Computed values

Sc3P2S (P-3m1) by r2SCAN → scandium 3d density of states at the Fermi energy per eV per scandium atom 0.41, phosphorus 3p density of states at the Fermi energy per eV per phosphorus atom 0.054, sulfur 3p density of states at the Fermi energy per eV per sulfur atom 0.046
Y3CuAl2 (P4/mmm) by r2SCAN → volume per atom 22.6 Å³ per atom
CuFe5O8 (F-43m) by r2SCAN+U → calculated bandgap energy 0.18 eV
ZrMn4Pt15 (P4/mmm) by r2SCAN → E_f -0.64 eV per atom